compound, system, theory, remark, C_Q (e²qQ/h) of ¹⁷O [MHz], quadrupolar asymmetry parameter ηQ
amorphous indium-zinc oxide (1:2 In:Zn), "O atom (bonded to 2 In and 1 Zn; to 2 In and 2 Zn without the defect; 2.63 Å from the defect) at an O vacancy holding one H (charge +1; as H on metal; the missing O was bonded to 3 In and 2 Zn; nearest metals Zn at 1.9 Å, In at 2.1 Å, In at 2.5 Å, In at 2.7 Å and Zn at 2.7 Å)", r2SCAN meta-GGA, such values missed their lab check; a learned potential made the glass, 4.45, 0.59